Compound, Space group, Functional, Result
C13H20BrNO4, P-1, r²SCAN+rVV10, nearest-neighbour H–O distance 0.98 angstrom; nearest-neighbour C–H distance 1.08 angstrom; nearest-neighbour C–O distance 1.21 angstrom; nearest-neighbour C–N distance 1.39 angstrom; nearest-neighbour C–Br distance 1.98 angstrom
Tl3ICl2, Immm, r²SCAN+rVV10, ΔE(VB1–VB2) 0.70 eV
Sc3IrGaAl2Ge2, Amm2, r²SCAN, shear elastic modulus 80.9 GPa; Young's modulus 197 GPa; Poisson's ratio ν 0.21; mass density 6.33 g/cc; inverse volume compressibility 114 GPa; elastic anisotropy index Aᵁ 0.15
Rb3NaFe2Cl8, C2/m, r²SCAN+U+rVV10, electric field gradient (EFG) V_zz at sodium nuclei -0.34 ×10²¹ V/m²; electric field gradient asymmetry η at the sodium nucleus 0.29; unsigned quadrupole coupling constant (QCC) of Na 0.859 MHz; highest zero-field quadrupole resonance frequency of the Na nuclei 0.435 MHz; electric field gradient (EFG) V_zz at iron nuclei 17.4 ×10²¹ V/m²; electric field gradient asymmetry η at the iron nucleus 0.06
monoclinic PbTlKSe2, C2/m, HSE, theoretical minimum direct band gap 1.40 eV; theoretical band gap with SOC 1.00 eV; theoretical smallest direct gap including spin–orbit coupling (SOC) 1.25 eV
rhombohedral MoBe2KF8, R-3, r²SCAN+U, nearest-neighbour Be–F distance 1.47 angstrom; nearest-neighbour Mo–F distance 2.07 angstrom; nearest-neighbour K–F distance 2.84 angstrom
monoclinic CrBiSe3, P21/m, r²SCAN+rVV10, C11 92.6 GPa; C12 28.5 GPa; C13 17.5 GPa; C22 99.7 GPa; C23 16.8 GPa; C33 39.8 GPa
Sr2PdPuO6, R-3, r²SCAN, net spin moment 0.40 μB/atom